DFT results

MnPd5 in Cmmm
functional: MACE-MPA-0 (machine-learned potential)
bulk modulus K: 142 GPa

HgMg<sub>2</sub>Se<sub>3</sub> in C2/m, monoclinic
functional: PET-MAD-S 1.6 (machine-learned potential)
bulk modulus K: 61 GPa